Crystal & Space group & Functional & Other spins edge above the conduction band bottom [eV] \\
\hline
Ce2CdO2Se2 & P42/nmc & r2SCAN & 0.21 \\
sodium manganese fluoride (Na6MnF12) & P-1 & r2SCAN+U & 2.59 \\